Calculations on a vacant Ga site in zinc-blende gallium arsenide (F-43m) (net spin 3 μB at charge 0 and 2 μB at charge -1) with HSE06 + one-dimensional multiphonon theory (remark: the spin is unsure; from an extrapolated curve; near or past the s-wave limit, so it only shows fast capture; such values missed their lab check badly, and real capture can be far faster) yield a σ_p (direct multiphonon, 300 K, q = -1) of 5.8e-13 cm², a σ_p (direct multiphonon, 150 K, q = -1) of 1.4e-12 cm², a σ_p (direct multiphonon, 450 K, q = -1) of 3.3e-13 cm², a hole capture coefficient C_p at 300 K by direct multiphonon capture, initial charge state -1 of 8.8e-06 cm³/s and a local Arrhenius activation energy of the cross-section for capturing a hole at charge -1, near 300 K of -0.04 eV.

Calculations on the initial uptake of bis(2,4-dimethylpentadienyl)ruthenium with no inhibitor on clean Ru(0001) vs. SiOCH modelled as methylated a-SiO2 with 2.8 Si-CH3/nm² and 1.4 OH/nm² (precursor at 10 Pa) with transition-state theory on optB88-vdW//r2SCAN+rVV10 (no better than guessing on published processes) (remark: r2SCAN+rVV10 missed its lab check on sticking probabilities; first steps on ideal surfaces, not a film's selectivity; one patch of a glass that a learned potential made; the slab may have a lower form; this approach missed its lab check on selectivity; uptake on Ru(0001) may be too high; uptake on SiOCH may be too low) yield an orders of magnitude by which uptake on Ru(0001) is faster than on SiOCH at 150 °C of 7.7, an orders of magnitude by which uptake on Ru(0001) is faster than on SiOCH at 250 °C of 7.0 and an orders of magnitude by which uptake on Ru(0001) is faster than on SiOCH at 350 °C of 6.6.

With HSE06-D3(BJ)//r2SCAN+rVV10, we obtain for the etch step (*Si)3Si• + SF6(g) → (*Si)3SiF + SF5(g) (the dangling bond taking F from SF6) on H-Si(111) surface with each top Si atom singly terminated (1.15 nm² cell) (remark: its k-points omit Γ, so the gap may be too wide) a computed initial thin-slab band gap including surface states of 1.49 eV, a highest occupied orbital energy of the initial slab on the absolute vacuum scale of -5.30 eV, a vacuum-aligned LUMO level of the starting slab of -3.80 eV, a computed band gap of the thin slab at the transition state, including surface states of 1.13 eV, a computed HOMO–LUMO gap of the thin slab after the step (including surface states, any gaseous product removed) of 1.84 eV and a highest occupied orbital energy ε_HOMO of the slab relative to E_vac (post-step, any volatile product removed) of -5.50 eV.

With r²SCAN, we obtain for an O atom (bonded to 3 In and 1 Ga at 1.98 to 2.18 Å) in amorphous In-Ga mixed oxide with a molar In-to-Ga ratio of 3:1 (defect-free, quenched sample 2) (remark: such values missed their lab check; a learned potential made the glass) a C_Q(¹⁷O) of 1.40 MHz and an electric-field-gradient (EFG) asymmetry η of 0.47.